First-principles data

formula, symmetry, system, theory, remark, total magnetic moment per atom [μB per atom], lab value
tetragonal intermetallic PtCo2Ni9, "P4/mmm, #123", at 4 GPa, LDA+SOC, -, 0.8, -
NpAsS, P4/nmm, -, r²SCAN, -, 1.3, -
orthorhombic intermetallic VMnIrCo, "Pmmm, #47", -, GGA-PBEsol, -, 0.3, -
L12 Fe3Ga, Pm-3m, +1% uniaxial strain along [110], optB88-vdW+SOC, -, 1.7, -
orthorhombic intermetallic CuCo5, "Cmmm, #65", -, GGA-PBEsol, doubtful, 1.3, -
tetragonal intermetallic Np2Rh2Sn, "P4/mbm, #127", "+3% uniaxial strain along [001], other dimensions held", r²SCAN, -, 1.5, -
hexagonal intermetallic HoIr3Cu2, "P6/mmm, #191", on the lattice of HoCo3Cu2, BEEF-vdW, -, 0.7, -
BaV3O8, C2/m, -1% biaxial strain in the (001) plane, GGA-PBEsol, -, 0.1, -
monoclinic Br4Cl2RuTl2, "C2/m, #12", -1.5% biaxial strain in the (010) plane, HSE, -, 0.2, -
pyrochlore Mo2O7Y2, -, +1.6% uniaxial strain along [001], r²SCAN, -, 0.4, -
cubic barium cobalt uranium oxide (Ba2CoUO6), "Fm-3m, #225", -, HSE, -, 0.3, -
orthorhombic magnesium erbium telluride (Mg3ErTe4), "Cmmm, #65", -, GGA-PBEsol, -, 0.3, -
orthorhombic chromium aluminum boride (Cr3Al2B2), "Cmmm, #65", -, GGA-PBEsol, not the ground state, 0.4, -
PuOs2Sn2, I4/mmm, -, r²SCAN, -, 1.1, -
trigonal intermetallic TaMoFe4, "P-3m1, #164", +1.2% biaxial strain in the (0001) plane, GGA-PBEsol, doubtful, 0.4, -
HfNiAgAl, F-43m, on the lattice of TiNiAgAl, WC, -, 0.0, -
rhombohedral magnesium manganese tin oxide (MgMn2SnO6), "R3, #146", -, vdW-DF-cx, -, 0.8, -
tetragonal francium nickel fluoride (Fr2NiF5), "P4/mmm, #123", on the lattice of Fr2PdF5, GGA-PBEsol, -, 0.0, -
monoclinic magnesium beryllium manganese telluride (MgBeMn2Te4), "Cm, #8", "+4.5% uniaxial strain along [010], other dimensions held", GGA-PBEsol, -, 0.0, -
orthorhombic cesium rhodium nickel sulfide (Cs2Rh2NiS4), "Cmcm, #63", -, r²SCAN, -, 0.2, -
triclinic C12H11Cl3CoN6, "P-1, #2", at 0.5 GPa, rVV10, -, 0.1, -
beta-Co, -, spins parallel, r²SCAN, -, 1.8, "Co (close-packed cubic, Fm-3m): saturation moment per atom = 1.7 μB"
tetragonal barium ruthenium oxide (BaRuO4), "I4_1/a, #88", on the lattice of CaRuO4, GGA-PBEsol, -, 0.3, -
cubic calcium hafnium iron oxide (Ca2HfFeO6), "Fm-3m, #225", -, PBEsol+SOC, -, 0.2, -